Computed values

alpha-alumina, Ca-F pair (Ca(Al)–F(O)), charge +1, spin 1/2, about C1 symmetry, nucleus: Al with 6 O at 1.80 to 2.03 Å, 2.0 Å from the atom with the most spin / hybrid DFT (HSE06) (remark: the isotropic part lacks core polarization) / principal ²⁷Al hyperfine value (smallest in size) -13.5 MHz / principal ²⁷Al hyperfine value (middle in size) -14.5 MHz / principal ²⁷Al hyperfine value (largest in size) -15.7 MHz
2H-aluminum nitride, Y atom occupying an Al lattice site, charge +1, spin 1/2, about Cs symmetry, nucleus: Al with 4 N at 1.85 to 1.96 Å, 1.96 Å from the atom with the most spin / hybrid DFT (HSE06) (remark: the isotropic part lacks core polarization) / principal ²⁷Al hyperfine value (smallest in size) -18.5 MHz / principal ²⁷Al hyperfine value (middle in size) -21.0 MHz / principal ²⁷Al hyperfine value (largest in size) -21.6 MHz